{"compound": "omega-phase titanium", "method": "HSE12", "density of states within about 0.4 eV of the Fermi energy [states/eV per atom]": 0.494}
{"compound": "NiCu2Zn3", "space_group": "P-3m1", "method": "HSE06 hybrid DFT", "density of states within about 0.4 eV of the Fermi energy [states/eV per atom]": 0.263}
{"compound": "YRhAl5", "space_group": "P4/mmm", "system": "neutral Rh vacancy, 56-atom cell", "method": "DFT (PBEsol)", "remark": "doubtful", "density of states within about 0.4 eV of the Fermi energy [states/eV per atom]": 0.271}
{"compound": "La6As2P3Se", "space_group": "P-1, No. 2", "system": "neutral antisite arsenic on the phosphorus sublattice (As(P)) (site 2 of 2), 36 atoms/cell", "method": "optB88-vdW", "density of states within about 0.4 eV of the Fermi energy [states/eV per atom]": 0.215}
{"compound": "CuTiGe", "space_group": "Pnma, No. 62", "system": "arsenic at the germanium position (As(Ge)), 25% As doping", "method": "DFT-LDA", "density of states within about 0.4 eV of the Fermi energy [states/eV per atom]": 0.658}
{"compound": "ordered IrPt3Ge0.5Si3.5", "space_group": "Pm, No. 6", "system": "neutral vacant silicon site (Va(Si)) (site 2 of 7), 32 atoms/cell", "method": "DFT (PBEsol)", "density of states within about 0.4 eV of the Fermi energy [states/eV per atom]": 0.257}
{"compound": "Mo2Ru3Co3", "space_group": "P-6m2, No. 187", "method": "AM05", "density of states within about 0.4 eV of the Fermi energy [states/eV per atom]": 0.984}
{"compound": "TiV2C2", "space_group": "Immm, No. 71", "method": "r2SCAN meta-GGA", "density of states within about 0.4 eV of the Fermi energy [states/eV per atom]": 0.417}